{"formula": "Fr2MnI6 (francium manganese iodide)", "sg": "Fm-3m", "xc": "LAK", "largest single-site spin moment (m_max) [Bohr magnetons]": 3.689}
{"formula": "cooperite (platinum(II) sulfide)", "case": "-1.6% biaxial strain in the (110) plane", "xc": "DFT (PBEsol)", "energy difference ΔE with respect to the unstrained lattice [meV per atom]": 4.290, "avg. in-plane stress (+ = tension) [GPa]": -2.275}